DFT results

We ran DFT-r2SCAN on an In atom (neighbours O at 2.03, 2.10, 2.12, 2.15 and 2.21 Å; nearest metal Ga at 2.91 Å; 3.0 Å from the defect) at an O vacancy (charge +1; the missing O was bonded to 3 In and 1 Ga; nearest metals Ga at 2.2 Å, In at 2.3 Å, In at 2.4 Å, In at 2.8 Å and In at 3.0 Å) in low-density amorphous structure of InGaZnO$_{4}$ at 5.53 grams per cubic centimetre (remark: a learned potential made the glass; this form is never the stable one in HSE06) and found that its s-projected atomic spin population (PAW sphere) is -0.001 electrons, its l = 1 projected spin population in the atom's PAW augmentation sphere is -0.001 electrons and its d component of the site-projected spin magnetisation (PAW sphere) is 0.000 electrons.